| compound | space group | system | method | remark | result |
|---|---|---|---|---|---|
| Ru$_{2}$Ni$_{2}$Sr$_{2}$Si$_{3}$Ge | C2 | under biaxial strain of +0.75% in the (001) plane | HSE12s+SOC | - | density of states N(E) averaged over approximately E$_{F}$ ± 0.2 eV 0.242 states/eV per atom; total energy per atom referenced to zero strain 1.188 meV per atom; mean in-plane normal stress in the tension-positive convention 1.402 GPa |
| CaIrGe2 | R-3m | - | HSE12s | - | density of states N(E) averaged over approximately E$_{F}$ ± 0.2 eV 0.493 states/eV per atom; avg. Fermi velocity v$_{F}$ 4.856 10⁵ m/s |
| Ca2IrZn6 | P-3m1 | - | r2SCAN+rVV10+SOC | doubtful | density of states N(E) averaged over approximately E$_{F}$ ± 0.2 eV 0.317 states/eV per atom |
| zirconium vanadium carbide Zr$_{2}$VC$_{3}$ | P-3m1 | - | WC | - | density of states N(E) averaged over approximately E$_{F}$ ± 0.2 eV 0.407 states/eV per atom |
| PdNbGeSi | Pmn2$_{1}$ | - | r²SCAN | - | density of states N(E) averaged over approximately E$_{F}$ ± 0.2 eV 0.749 states/eV per atom |
| Mn-Fe-Pt-Al compound MnFePtAl | F-43m | - | MS0 | - | density of states N(E) averaged over approximately E$_{F}$ ± 0.2 eV 0.574 states/eV per atom; avg. Fermi velocity v$_{F}$ 2.060 10⁵ m/s; spin polarisation near the Fermi level 96.16 %; maximum local spin moment 3.220 Bohr magnetons |
| Y3AuAl3Si2 | P-62m | - | HSE06 | - | density of states N(E) averaged over approximately E$_{F}$ ± 0.2 eV 0.419 states/eV per atom; polycrystalline shear modulus in the Voigt-Reuss-Hill approximation 55.02 GPa; VRH Young's modulus 137.9 GPa; elastic stiffness c11 141.5 GPa; elastic stiffness c12 71.50 GPa; elastic stiffness c13 57.25 GPa |
| NbHf$_{2}$Se$_{2}$Te$_{4}$ | P3m1 | +1% uniaxial deformation along [11-20] | rVV10 | - | density of states N(E) averaged over approximately E$_{F}$ ± 0.2 eV 0.430 states/eV per atom; total energy per atom referenced to zero strain 0.647 meV per atom; axial stress under uniaxial loading (tensile positive) 0.706 GPa |
| Ca-Pd-Al compound CaPdAl$_{6}$ | P4/mmm | - | MS-PBEl | - | density of states N(E) averaged over approximately E$_{F}$ ± 0.2 eV 0.281 states/eV per atom |
| Sc4As3Se | Pm-3m | - | PBEsol | - | density of states N(E) averaged over approximately E$_{F}$ ± 0.2 eV 0.228 states/eV per atom; polycrystalline shear modulus in the Voigt-Reuss-Hill approximation 60.13 GPa; VRH Young's modulus 148.7 GPa; elastic stiffness c11 216.5 GPa; elastic stiffness c12 32.79 GPa; elastic stiffness c44 44.99 GPa |
| vanadium gallium germanide V$_{4}$GaGe | P4/mmm | under biaxial strain of -1% in the (001) plane | r²SCAN | - | density of states N(E) averaged over approximately E$_{F}$ ± 0.2 eV 0.693 states/eV per atom; total energy per atom referenced to zero strain 2.802 meV per atom; mean in-plane normal stress in the tension-positive convention -3.498 GPa |
| Pt2Cu5Ni | I4/mmm | +2% biaxial strain in the (100) plane | HSE06 | doubtful: the average over energy may be far from the value at the Fermi level itself, and can even change the other way | density of states N(E) averaged over approximately E$_{F}$ ± 0.2 eV 0.364 states/eV per atom |
| Y-Pd-Au compound YPdAu$_{4}$ | F-43m | - | r2SCAN-L | - | density of states N(E) averaged over approximately E$_{F}$ ± 0.2 eV 0.576 states/eV per atom |
| iron manganese boride FeMn$_{3}$B$_{2}$ | Fmm2 | under biaxial strain of +2% in the (001) plane | HSE06 | - | density of states N(E) averaged over approximately E$_{F}$ ± 0.2 eV 0.467 states/eV per atom; total energy per atom referenced to zero strain 13.23 meV per atom; mean in-plane normal stress in the tension-positive convention 12.51 GPa |
| ordered PtCd$_{0.5}$Zn$_{0.5}$ | Pmmm | - | MS0 | - | density of states N(E) averaged over approximately E$_{F}$ ± 0.2 eV 0.239 states/eV per atom; avg. Fermi velocity v$_{F}$ 10.07 10⁵ m/s |
| Fe-Co-Pd compound Fe$_{2}$CoPd$_{3}$ | P2/m | - | WC | - | density of states N(E) averaged over approximately E$_{F}$ ± 0.2 eV 0.956 states/eV per atom; spin polarisation near the Fermi level -69.79 %; maximum local spin moment 3.028 Bohr magnetons |
| cadmium scandium sulfide CdScS$_{2}$ | R-3m | - | HSE06 | - | density of states N(E) averaged over approximately E$_{F}$ ± 0.2 eV 0.541 states/eV per atom; avg. Fermi velocity v$_{F}$ 3.947 10⁵ m/s; polycrystalline shear modulus in the Voigt-Reuss-Hill approximation 17.49 GPa; VRH Young's modulus 46.34 GPa; elastic stiffness c11 103.1 GPa; elastic stiffness c12 32.30 GPa |
| Zr$_{4}$Ti$_{2}$B$_{3}$C | C2 | in the unit cell of Hf$_{2}$Zr$_{4}$B$_{3}$C | r2SCAN+SOC | - | density of states N(E) averaged over approximately E$_{F}$ ± 0.2 eV 0.539 states/eV per atom |
| BaAg2InSn | Imm2 | - | LDA | - | density of states N(E) averaged over approximately E$_{F}$ ± 0.2 eV 0.485 states/eV per atom |
| Ti-Au-Cu compound TiAu$_{2}$Cu | P4/mmm | - | AM05 | - | density of states N(E) averaged over approximately E$_{F}$ ± 0.2 eV 0.731 states/eV per atom; avg. Fermi velocity v$_{F}$ 4.427 10⁵ m/s; maximum local spin moment 0.000 Bohr magnetons |
| Zr$_{2}$SnSe$_{3}$Te$_{3}$ | Cm | - | HSE06 | - | density of states N(E) averaged over approximately E$_{F}$ ± 0.2 eV 0.190 states/eV per atom |
| Nb-V-Mn compound Nb$_{2}$VMn$_{3}$ | P4/mmm | under biaxial strain of +2% in the (110) plane | PBEsol | - | density of states N(E) averaged over approximately E$_{F}$ ± 0.2 eV 0.398 states/eV per atom; total energy per atom referenced to zero strain 11.56 meV per atom; mean in-plane normal stress in the tension-positive convention 6.745 GPa |
| TaSiP | P4/nmm | - | SG4 | - | density of states N(E) averaged over approximately E$_{F}$ ± 0.2 eV 0.226 states/eV per atom |
| Pt-Au compound Pt$_{7}$Au | Fm-3m | - | WC | doubtful | density of states N(E) averaged over approximately E$_{F}$ ± 0.2 eV 1.547 states/eV per atom |